Simulation summary

formula; case; method; remark; log10 of the high-pressure-limit unimolecular rate constant k∞ in s⁻¹ at 200 °C; log10 of the high-pressure-limit unimolecular rate constant k∞ in s⁻¹ at 300 °C; log10 of the high-pressure-limit unimolecular rate constant k∞ in s⁻¹ at 400 °C
gas-phase reaction GeH3(NHtBu) → GeH3(NH2) + Me2C=CH2; -; transition-state theory on CCSD(T)//PBE0-D3(BJ); not checked against measurements; -18.2; -12.7; -8.8
gas-phase reaction WO2HBr → WO2 + HBr; -; transition-state theory on ωB97M-V//PBE0-D3(BJ); "not checked against measurements; the saddle lies below the separated products; spin-contaminated"; -23.8; -16.7; -11.8
gas-phase reaction InMe2(NEtMe) → InMe2(NHMe) + C2H4; -; transition-state theory on ωB97M-V//PBE0-D3(BJ); not checked against measurements; -16.0; -10.9; -7.2
gas-phase reaction SiCl3(OtBu) → SiCl3(OH) + Me2C=CH2; -; transition-state theory on r2SCAN-D4//PBE0-D3(BJ); not checked against measurements; -4.9; -1.6; 0.7
the gas-phase reaction Sn(vinyl)4 → SnH(vinyl)3 + C2H2; -; transition-state theory on ωB97M-V//PBE0-D3(BJ); not checked against measurements; -23.9; -17.3; -12.7
gas-phase reaction SiH3(NSi2H6) → SiH(NSi2H6) + H2; NSi2H6: disilylamido; transition-state theory on r2SCAN-D4//PBE0-D3(BJ); not checked against measurements; -12.9; -8.1; -4.8
gas-phase reaction V(OiPr)4 → VH(OiPr)3 + Me2CO; -; transition-state theory on PBE0-D3(BJ); "not checked against measurements; the saddle lies below the separated products"; -7.4; -3.7; -1.1
gas-phase reaction BiH2(OMe) → BiH + MeOH; -; transition-state theory on r2SCAN-D4//PBE0-D3(BJ); "not checked against measurements; the products need a change of spin"; -2.4; 0.4; 2.4
gas-phase reaction Zn(NEt2)2 → Zn(NHEt)(NEt2) + C2H4; -; transition-state theory on ωB97M-V//PBE0-D3(BJ); not checked against measurements; -15.8; -10.6; -6.9
gas-phase reaction AlH2(OiPr) → AlH2(OH) + propene; -; transition-state theory on CCSD(T)//PBE0-D3(BJ); not checked against measurements; -15.7; -10.5; -6.8
gas-phase reaction SiH3(OiPr) → SiH3(OH) + propene; -; transition-state theory on ωB97M-V//PBE0-D3(BJ); not checked against measurements; -14.1; -9.3; -5.8
gas-phase reaction GaH2(NEt2) → GaH + HNEt2; -; transition-state theory on PBE0-D3(BJ); not checked against measurements; -12.4; -7.9; -4.7
the gas-phase reaction Zr(NHiPr)(NMe2)3 → ZrH(NMe2)3 + HN=CMe2; -; transition-state theory on ωB97M-V//PBE0-D3(BJ); "not checked against measurements; the saddle lies below the separated products"; -2.9; -0.1; 1.8
gas-phase reaction SiH3(tBu) → SiH2 + isobutane; -; transition-state theory on ωB97M(2)//PBE0-D3(BJ); not checked against measurements; -18.5; -12.9; -8.9
gas-phase reaction Y(NHMe)3 → YH(NHMe)2 + HN=CH2; -; transition-state theory on CCSD(T)//PBE0-D3(BJ); "not checked against measurements; the saddle lies below the separated products"; -4.1; -0.2; 2.5
gas-phase reaction BCl2(NHEt) → BHCl2 + HN=CHMe; -; transition-state theory on PBE0-D3(BJ); not checked against measurements; -13.4; -8.8; -5.5
gas-phase reaction Si(OiPr)4 → SiH(OiPr)3 + Me2CO; -; transition-state theory on ωB97M(2)//PBE0-D3(BJ); not checked against measurements; -20.0; -14.1; -9.9
the gas-phase reaction ZnH(vinyl) → ZnH2 + C2H2; -; transition-state theory on PBE0-D3(BJ); not checked against measurements; -12.4; -7.9; -4.7
the gas-phase reaction Ga(NHtBu)3 → Ga(NH2)(NHtBu)2 + Me2C=CH2; -; transition-state theory on ωB97M(2)//PBE0-D3(BJ); not checked against measurements; -17.5; -12.1; -8.4
gas-phase reaction Y(NEt2)3 → YH(NEt2)2 + EtN=CHMe; -; transition-state theory on CCSD(T)//PBE0-D3(BJ); "not checked against measurements; the saddle lies below the separated products"; 0.6; 4.2; 6.3
the gas-phase reaction Hf(NiPr2)(OMe)3 → Hf(NHiPr)(OMe)3 + propene; -; transition-state theory on r2SCAN-D4//PBE0-D3(BJ); not checked against measurements; -17.0; -11.7; -8.0
gas-phase reaction GaMe2(NHiPr) → GaHMe2 + HN=CMe2; -; transition-state theory on r2SCAN-D4//PBE0-D3(BJ); "not checked against measurements; the saddle lies below the separated products"; -0.8; 1.6; 3.4
the gas-phase reaction SiH2(NMe2)2 → SiH(NMe2) + HNMe2; -; transition-state theory on PBE0-D3(BJ); not checked against measurements; -16.5; -11.2; -7.5
gas-phase reaction PH2(OMe) → PH3 + HCHO; -; transition-state theory on r2SCAN-D4//PBE0-D3(BJ); not checked against measurements; -18.8; -13.2; -9.3
gas-phase reaction MoO(NMe2)4 → Mo(O)H(NMe2)3 + MeN=CH2; -; transition-state theory on CCSD(T)//PBE0-D3(BJ); not checked against measurements; -6.7; -3.3; -1.0
the gas-phase reaction GaH2(nPr) → GaH + C3H8; -; transition-state theory on ωB97M-V//PBE0-D3(BJ); not checked against measurements; -13.6; -9.0; -5.7
gas-phase reaction TeHCl → Te + HCl; -; transition-state theory on r2SCAN-D4//PBE0-D3(BJ); "not checked against measurements; the products need a change of spin"; -3.2; -0.3; 1.7
gas-phase reaction Ga(OtBu) → Ga(OH) + Me2C=CH2; -; transition-state theory on ωB97M-V//PBE0-D3(BJ); not checked against measurements; -15.1; -10.1; -6.6
gas-phase reaction Mg(NEtMe)2 → MgH(NEtMe) + MeN=CHMe; -; transition-state theory on r2SCAN-D4//PBE0-D3(BJ); "not checked against measurements; the saddle lies below the separated products"; 1.5; 3.7; 5.2
gas-phase reaction SeH(NEt2) → SeH(NHEt) + C2H4; -; transition-state theory on CCSD(T)//PBE0-D3(BJ); not checked against measurements; -16.7; -11.3; -7.5
gas-phase reaction ZnHPh → Zn + C6H6; -; transition-state theory on r2SCAN-D4//PBE0-D3(BJ); not checked against measurements; -19.7; -13.8; -9.6
gas-phase reaction InH2Et → InH + C2H6; -; transition-state theory on ωB97M(2)//PBE0-D3(BJ); not checked against measurements; -13.4; -8.7; -5.4